With HSE06 (partly with r²SCAN force constants) + T-matrix and Boltzmann transport, we obtain for Ca substituting for Si in 4H-carborundum (4H polytype, quasi-cubic (k) Si site, charge +1, 3 unpaired electrons, no free-carrier scattering, 1e20 defects/cm³) (remark: the same calculation in r2SCAN missed its lab check on dopants that give free carriers; the defect's scattering is probably a little low; leaves out scattering by the defect's spin or reorientation; from a small supercell, whose images affect the defect strongly) an in-plane (⊥ c) lattice thermal conductivity at 300 K of 169 W/(m K) and a κ$_{L}$ ∥ c at 300 K of 146 W/(m K).